NaBa2NpO6 in Fm-3m by r2SCAN → shortest Np–O distance 2.00 Å, shortest Na–O distance 2.27 Å, shortest Ba–O distance 3.03 Å
C<sub>9</sub>H<sub>14</sub>ClNO<sub>4</sub>S<sub>2</sub> in #2 by r2SCAN+rVV10 → shortest H–N distance 1.03 Å, shortest C–H distance 1.08 Å, NN C–C separation 1.39 Å, shortest O–S distance 1.45 Å, shortest C–Cl distance 1.73 Å
Y2Bi in P4/nmm by r2SCAN+rVV10 → shortest Y–Bi distance 3.17 Å, NN Y–Y separation 3.20 Å
Ag2InSnS4 in Pmn21 by r2SCAN+rVV10 → shortest In–S distance 2.47 Å, shortest Sn–S distance 2.51 Å, shortest Ag–S distance 2.54 Å
RhPd<sub>2</sub>Pt<sub>6</sub> in #12 by r2SCAN → shortest Pd–Pt distance 2.74 Å, shortest Rh–Pt distance 2.75 Å, NN Pt–Pt separation 2.76 Å
PdSe<sub>6</sub>I<sub>2</sub> in #2 by r2SCAN+rVV10 → NN Se–Se separation 2.34 Å, shortest Pd–Se distance 2.43 Å, shortest Pd–I distance 2.64 Å
KIn<sub>2</sub>PuBr<sub>6</sub> in #146 by r2SCAN+rVV10 → shortest Pu–Br distance 2.86 Å, shortest K–Br distance 3.16 Å, shortest In–Br distance 3.21 Å
Gd<sub>3</sub>Ni<sub>7</sub>B<sub>2</sub> in #194 by r2SCAN → shortest Ni–B distance 2.03 Å, NN Ni–Ni separation 2.52 Å, shortest Gd–Ni distance 2.91 Å
Ca6Sn2NF in Fm-3m by r2SCAN → shortest Ca–N distance 2.36 Å, shortest Ca–F distance 2.53 Å, shortest Ca–Sn distance 3.46 Å
LiRuF<sub>6</sub> in #148 by r2SCAN → shortest Ru–F distance 1.87 Å, shortest Li–F distance 2.01 Å
FeZrI6 in P-31m by r2SCAN+U+rVV10 → shortest Fe–I distance 2.84 Å, shortest Zr–I distance 2.86 Å
CaMg3Ga in P21/m by r2SCAN → shortest Mg–Ga distance 2.76 Å, shortest Ca–Ga distance 3.14 Å